First-principles data

Compound	Space group	System	Method	Result
yttrium indium oxide YInO₃	R32	P-on-O substitution (PO) (site 1 of 2), 1 in 18	HSE06@PBE	calculated gap between filled and empty levels 1.043 eV; net spin moment of the cell 0.996 μB; largest spin moment on one atom 0.273 μB
CuPt-ordered GaInSb₂	-	-	mBJ	calculated gap between filled and empty levels 0.000 eV
CuH₂AsO₄	Pna2₁	-	HSE03	calculated gap between filled and empty levels 1.552 eV
MoWS₃Te	P3m1	As-on-Te substitution (AsTe) (next to 3 Mo), 16.7% As	LAK	calculated gap between filled and empty levels 0.000 eV